Computed values

Mn$_3$C$_2$ [Pnma]; DFT-r2SCAN (remark: metallic, and in good metals electrons carry most of the heat); bulk-to-shear modulus ratio: 1.31; v$_l$: 7.24 km/s; transverse elastic wave velocity v$_t$: 4.45 km/s; average sound speed v$_{avg}$: 4.91 km/s; θ$_{Debye}$: 699 K; κ$_{ph}$,min: 2.1 W/m·K
LaAu$_3$Sb$_2$ [P-1]; DFT-HSE06; calculated energy gap including spin-orbit interaction: 0.00 eV
VCo4Ni15 [P4/mmm]; DFT-r2SCAN; cell volume per atom: 11 Å3/atom
KTlNiCl$_6$ [P-31c]; r2SCAN+U+rVV10; electron mass m* in the basal (ab) plane: 1.5 m₀; electron effective mass m$_e$* along the c direction: 3.8 m₀
LaZrIr [P4/nmm]; DFT-r2SCAN; elastic constant C$_{11}$: 140 GPa; elastic constant C$_{12}$: 76.2 GPa; elastic constant C$_{13}$: 78.9 GPa; elastic constant C$_{33}$: 137 GPa; elastic constant C$_{44}$: 9.7 GPa; elastic constant C$_{66}$: 37.5 GPa
Mg$_2$Pd$_3$Cu$_3$ [Pmmm]; DFT-r2SCAN (remark: metallic, and in good metals electrons carry most of the heat); bulk-to-shear modulus ratio: 2.41; v$_l$: 4.94 km/s; transverse elastic wave velocity v$_t$: 2.55 km/s; average sound speed v$_{avg}$: 2.86 km/s; θ$_{Debye}$: 353 K; κ$_{ph}$,min: 0.96 W/m·K
SrMn(AsO$_4$)$_2$ [C2/m]; r2SCAN+U; electron effective mass for density of states calculations: 18 m₀; effective DOS N$_c$ (T = 300 K): 1.9e+21 cm^-3; spacing of the two lowest conduction bands in the spin channel of the CBM: 0.11 eV; effective mass of holes: 4.9 m₀; valence-band density-of-states effective mass: 7.3 m₀; valence band effective density of states N$_v$ at 300 K: 5e+20 cm^-3
Mn3Pt12Au [P4/mmm]; DFT-r2SCAN; closest Mn–Pt contact distance: 2.74 angstrom; nearest-neighbour spacing d(Pt–Pt): 2.76 angstrom; closest Pt–Au contact distance: 2.77 angstrom